Computed values

At the HSE06 hybrid DFT level, interstitial As in C-type Sc2O3 (remark: the guest may have taken a host atom's site) shows a distance from the As atom to its nearest neighbour, Sc (charge -3) of 2.38 Å.